CaAgSn2 (space group P4/nmm), on the lattice of CaAgBi2 | PET-MAD-S 1.6 (machine-learned potential) | K_0: 30 GPa
V₅Mo (space group P3̄m1) | PBEsol | K_0: 211 GPa
K2MgCl2I2 (space group I4/mmm), at 1.5 GPa | HSE06 | K_0: 26 GPa
IrSeF (space group P3m1) | LDA (remark: doubtful: it relaxed to a cell whose proportions differ from the given one's by over 8%) | K_0: 74 GPa